Q: What does r2SCAN meta-GGA give for La$_{2}$MgPd$_{3}$Ge$_{4}$ [P$\bar{4}$m2]?
A: The permittivity at 633 nm (ε1) is -0.25 and the permittivity at 633 nm (ε2) is 14.

Task: estimate the r2SCAN meta-GGA result for Ba$_{2}$Au$_{7}$As [P$\bar{4}$m2].
Answer: permittivity at 633 nm (ε1) -3.1 and permittivity at 633 nm (ε2) 19